O vacancy with 2 N in place of 2 O beside it near the interface of amorphous Al2O3 on bixbyite In2O3(001), 0.0 Å past interface 1 into the bixbyite In2O3 by TASK (remark: one site in one model; shallow levels aren't counted; the defect moves or rebonds away from this site; includes a wider rearrangement of the stack) -> stable charge with the Fermi level at the VBM of bixbyite In2O3 4 e, stable charge with the Fermi level at the CBM of bixbyite In2O3 0.00 e